Task: estimate the r2SCAN+rVV10 result for TcSCl₃ (P1).
Answer: mean Bader charge (Tc) 1.50 e, mean Bader charge (S) -0.10 e and mean Bader charge (Cl) -0.47 e

Q: What does r2SCAN give for AgSe (C2/c)?
A: The shear modulus is 12.9 GPa, the Young's modulus is 35.1 GPa, the Poisson ratio is 0.36, the density is 6.88 g/cm³, the hydrostatic bulk modulus is 28.8 GPa and the universal anisotropy index is 3.9.